Calculated properties

r²SCAN predicts that Zn₆Cu₆Zr (space group Immm) has a principal EFG component V_zz at the Zr site of 3.59 ×10²¹ V/m², an EFG asymmetry parameter η at the Zr site of 0.29, an absolute value of eQV_zz/h at the zirconium nucleus of 15.3 MHz and a highest nuclear quadrupole resonance frequency of zirconium of 4.51 MHz.
r²SCAN gives Rh₃Rb₂S₄ (space group Fmmm) an elastic stiffness C11 of 82.2 GPa, an elastic stiffness C12 of 31.3 GPa, an elastic stiffness C13 of 11.1 GPa, an elastic stiffness C22 of 85.4 GPa, an elastic stiffness C23 of 12.6 GPa and an elastic stiffness C33 of 26.5 GPa.
r²SCAN+rVV10 predicts that C14H10BrN3 (space group Cc) has a principal EFG component V_zz at the Br site of 73.3 ×10²¹ V/m², an EFG asymmetry parameter η at the Br site of 0.09, an absolute value of eQV_zz/h at the bromine nucleus of 547 MHz and a highest nuclear quadrupole resonance frequency of bromine of 274 MHz.
r²SCAN+rVV10 gives C₆H₇N₂NaO₆ (space group P1̄) a principal EFG component V_zz at the Na site of -0.99 ×10²¹ V/m², an EFG asymmetry parameter η at the Na site of 0.83, an absolute value of eQV_zz/h at the sodium nucleus of 2.49 MHz and a highest nuclear quadrupole resonance frequency of sodium of 1.38 MHz.
r²SCAN gives TaCrMnGa (space group F-43m) a Ta-site μ_spin magnitude (incl. SOC) of 0.40 Bohr magnetons, a Cr-site μ_spin magnitude (incl. SOC) of 2.45 Bohr magnetons, a Mn-site μ_spin magnitude (incl. SOC) of 1.00 Bohr magnetons and a net spin magnetic moment including spin–orbit interaction of 3.00 μB per formula unit.
r²SCAN predicts that ScYO₃ (space group Imma) has a principal EFG component V_zz at the Y site of -10.1 ×10²¹ V/m², an EFG asymmetry parameter η at the Y site of 0.60, a principal EFG component V_zz at the Sc site of 2.89 ×10²¹ V/m², an EFG asymmetry parameter η at the Sc site of 0.83, an absolute value of eQV_zz/h at the scandium nucleus of 15.4 MHz and a highest nuclear quadrupole resonance frequency of scandium of 3.05 MHz.
r²SCAN gives RbK2PdF5 (space group P4/mbm) a Rb 4p electron count per atom (filled states) of 6.0, a barycentre of the filled part of the Rb 4p band referenced to the valence band edge E_v of -8.84 eV, a K 3p electron count per atom (filled states) of 6.0, a barycentre of the filled part of the K 3p band referenced to the valence band edge E_v of -10.89 eV, a Pd 4d electron count per atom (filled states) of 8.4 and a barycentre of the filled part of the Pd 4d band referenced to the valence band edge E_v of -1.15 eV.
r²SCAN gives Rh₄MgLa₂P₃ (space group P4̄m2) a density of states at the Fermi level of 0.43 per eV per atom.
r²SCAN+rVV10 predicts that C₅H₁₁N₂O₅P (space group P1̄) has a C 2p electron count per atom (filled states) of 2.8, a barycentre of the filled part of the C 2p band referenced to the valence band edge E_v of -5.19 eV, a H 1s electron count per atom (filled states) of 0.5, a barycentre of the filled part of the H 1s band referenced to the valence band edge E_v of -6.95 eV, a P 3p electron count per atom (filled states) of 1.1 and a barycentre of the filled part of the P 3p band referenced to the valence band edge E_v of -5.96 eV.
HSE06 predicts that Rb3La2InS6 (space group C2/m) has a calculated minimum vertical gap between the valence and conduction bands of 3.03 eV and a calculated energy gap including spin-orbit interaction of 2.92 eV.
r²SCAN gives Al₅CrHf (space group P4/mmm) a ρλ product along the least favorable axis of 14.3 ×10⁻¹⁶ Ω m² and a transport spin polarization of -14 %.
r²SCAN+rVV10 predicts that Li₂C₂N₈·2H₂O (space group P1̄) has a m*_DOS,h of 26 mₑ, a valence band effective density of states N_v at 300 K of 3.3e+21 cm⁻³ and a splitting of the top two valence bands of 0.82 eV.
r²SCAN+rVV10 gives defect chalcopyrite In₂CdTe₄ (space group I4̄) a bulk modulus B of 29 GPa.
r²SCAN+rVV10 predicts that C₁₈H₂₀N₂Se₂ (space group P1̄) has an elastic stiffness C24 of -0.4 GPa, an elastic stiffness C25 of -1.1 GPa, an elastic stiffness C26 of -4.0 GPa, an elastic stiffness C34 of 3.0 GPa, an elastic stiffness C35 of -4.5 GPa and an elastic stiffness C36 of -0.4 GPa.
r²SCAN predicts that Ta₄AgS₈ (space group P6₃/mmc) has a first-neighbor distance r(Ta–S) of 2.45 angstrom and a first-neighbor distance r(Ag–S) of 2.68 angstrom.
r²SCAN predicts that SnGaO₂ (space group R3̄m) has an atomic volume of 13 Å3/atom.
r²SCAN+U+rVV10 predicts that Fe₂K₂Cl₇ (space group C2/m) has a net magnetization of 0.0 μ_B/atom.
r²SCAN gives TiCuSb (space group I4/mmm) a first-neighbor distance r(Cu–Sb) of 2.72 angstrom and a first-neighbor distance r(Ti–Sb) of 2.73 angstrom.
r²SCAN gives Co₆Y₃Ge₅ (space group Pmmn) an average Bader charge of Y of 1.71 e, an average Bader charge of Co of -0.30 e and an average Bader charge of Ge of -0.66 e.
r²SCAN predicts that ordered Hf₂In₀.₅Al₀.₅ (space group C2/m) has an ε″ (interband, 3 eV) of 19 and an ε″ (interband, 5 eV) of 7.7.
r²SCAN predicts that Pd₂LaBa (space group P2₁/m) has a bulk modulus B of 45 GPa.
r²SCAN predicts that CsEr2Cu3S5 (space group Cmcm) (remark: 4f levels left out) has a slope of E_g versus pressure of -8.9 meV/GPa, a calculated band gap volume deformation potential of 0.52 eV, a calculated change in the smallest direct energy gap per unit volumetric strain of 0.52 eV and a K of 58.3 GPa.
r²SCAN predicts that Mg6Zn2Ga (space group Immm) has a ħω_p of 5.56 eV, an rms band velocity at the Fermi level of 8.35 ×10⁵ m/s, a λ × ρ_0 of 14.1 ×10⁻¹⁶ Ω m², a minimum plasma energy ħω_p of 5.35 eV, a largest principal value of ω_p of 5.71 eV and a ρλ product along the best axis of 13.6 ×10⁻¹⁶ Ω m².
r²SCAN+rVV10 gives Rb₅Fr₃H₈ (space group R3̄m) a first-neighbor distance r(Rb–H) of 2.98 angstrom and a first-neighbor distance r(Fr–H) of 3.16 angstrom.
r²SCAN gives AlPt₂Ba₅O₁₁ (space group Pnma) a density of states at the Fermi level of 0.35 per eV per atom.
r²SCAN gives Rh₅Sc₂SiB₂ (space group P4/mbm) an avg. Im ε_inter for λ from 800 to 2500 nm of 28.
r²SCAN gives Fe₃S (space group I4̄) a density of states at the Fermi level of 0.35 per eV per atom.
r²SCAN predicts that MnRhCuGa (space group F-43m) has a λ_dip (reflectance) of 620 nm and a reflectance R(λ_dip) of 49 %.
r²SCAN gives BiPt₆Sc₁₂ (space group Im3̄) a λ_dip (reflectance) of 550 nm and a reflectance R(λ_dip) of 48 %.
r²SCAN shifted to the HSE06 gap predicts that Li2NpO4 (space group Pnma) has an absorption threshold for vertical transitions at α = 1 μm⁻¹ of 4.51 eV, a calculated optical absorption onset relative to E_g of 0.82 eV, an absorption threshold for vertical transitions at α = 10 μm⁻¹ of 4.72 eV, an α_dir(589 nm) of 0.00 per μm and an ideal solar conversion efficiency of a 0.5 micron thick PV cell without phonon-assisted absorption of 0.1 %.
r²SCAN+rVV10 predicts that AuRbS (space group Cmcm) has a bulk modulus B of 21 GPa.
r²SCAN gives RhNbBaAs₂ (space group I4̄m2) a ħω_p of 1.93 eV, an rms band velocity at the Fermi level of 2.42 ×10⁵ m/s, a λ × ρ_0 of 33.8 ×10⁻¹⁶ Ω m², a minimum plasma energy ħω_p of 1.31 eV, a largest principal value of ω_p of 2.17 eV and a ρλ product along the best axis of 27.9 ×10⁻¹⁶ Ω m².